DFT results

Ge3N4 (space group P31c) (+1.2% uniaxial strain along [0001]) was studied in DFT-LDA, where its electron effective mass equals 0.27 m0.
Ba3Ga3Si2VO14 (space group P321) was studied in LAK (remark: doubtful), where its electron effective mass equals 1.97 m0.
In2N3Y (space group P-3m1) was studied in DFT-LDA, where its electron effective mass equals 0.11 m0.
Na2MoO4 (space group Fd-3m) was studied in GGA-PBEsol (remark: doubtful), where its electron effective mass equals 4.25 m0.
Within rev-vdW-DF2, Mo2Se3Te5W2 (space group P3m1) (+2% uniaxial deformation along [0001]) is found to have an electron effective mass of 0.46 m0.
PbGeSTe (space group R3m) was studied in rSCAN, where its electron effective mass equals 0.16 m0.
rhombohedral tungsten disulphide (-2.25% (0001) biaxial strain, out-of-plane dimension fixed) was studied in PBEsol+D3(BJ), where its electron effective mass equals 0.40 m0.
Within GGA-PBE, ordered AlAs0.75Sb0.25 (space group R3m) (under 4 GPa) is found to have an electron effective mass of 0.32 m0.